DFT (PBE) predicts that Ta<sub>4</sub>USi<sub>3</sub> [C2/m, monoclinic] has a formation energy of -0.5 eV per atom.
DFT (r2SCAN) predicts that LiAsF<sub>4</sub> [C2, monoclinic] has a formation energy of -2.5 eV per atom.
r²SCAN+U predicts that FeLiCl<sub>4</sub> [Fdd2, orthorhombic] has a net magnetic moment of 0.0 μB per atom.
DFT (PBE) gives Au<sub>2</sub>La [Fd-3m, cubic] a volume of 23 Å³ per atom.
DFT (r2SCAN) gives CoCaO<sub>2</sub> [P2<sub>1</sub>/m, monoclinic] a net magnetic moment of 0.0 μB per atom.
DFT (r2SCAN) gives MnCrSbO6 [P312] a volume of 10 Å³ per atom.
r²SCAN+rVV10 predicts that ScAgSe<sub>2</sub> [Pccn, orthorhombic] has a density of 5.79 g/cm³, an energy above competing phases of 29 meV/atom and a cohesive energy of 4.45 eV/atom. Measurements on ScAgSe2 (orthorhombic, AgErSe2 type, P212121) find a density of 5.33 g/cm³ (X-ray density).
hybrid DFT (HSE06) gives CdRbAs [Pnma, orthorhombic] a calculated least direct gap of 0.33 eV.